hexagonal Mg(101̄1) on a tetragonal MgF₂(100) substrate, lattice match 2
functional: r2SCAN+rVV10
shortest distance across the interface: 2.03 angstrom
interface dipole Δ: 0.0123 eV

orthorhombic AgCu₂PS₄(110) on a tetragonal Ca₄As₂O(001) substrate
functional: r2SCAN+rVV10
work per unit area to separate the interface into two free surfaces: 0.669 J m⁻²
shortest distance across the interface: 2.31 angstrom
interface dipole Δ: 0.692 eV

Fm-3m Pd(111) on P42/mnm MgSb2O6(001)
functional: r2SCAN+rVV10
shortest distance across the interface: 2.05 angstrom
interface dipole Δ: -0.773 eV

palladium boride Pd₂B in Pnnm
functional: DFT (r2SCAN)
K_0: 185 GPa